Calculated properties

[HSE06] monoclinic Ca2MnO6Sb (C2/m), under +2.4% shear between [001] and [010] (remark: not the ground state): mean nearest-neighbour (NN) spacing = 1.994 Å, min. Sb–1NN distance = 1.940 Å, longest center-to-vertex distance in the Sb coordination polyhedron = 2.005 Å
[r²SCAN] hcp Ru (P63/mmc), +1.5% uniaxial strain along [11-20], other dimensions held: mean nearest-neighbour (NN) spacing = 2.647 Å, min. Ru–1NN distance = 2.647 Å, longest center-to-vertex distance in the Ru coordination polyhedron = 2.749 Å